First-principles data

compound & symmetry & system & functional & result \\
\hline
magnesium zinc sulfide (Mg$_{2}$ZnS$_{3}$) & Cc & temperature: 300 K & r²SCAN & third-order anharmonic force in classically sampled thermal configurations as a percent of the harmonic force 21; four-phonon percentage of the total scattering rate of heat-carrying phonons 8 \\
CoGeTeO$_{6}$ & P$\bar{3}$1c & temperature: 300 K & r2SCAN+U & third-order anharmonic force in classically sampled thermal configurations as a percent of the harmonic force 11; four-phonon percentage of the total scattering rate of heat-carrying phonons 4; tunnelling contribution as a percentage of thermal conductivity 2 \\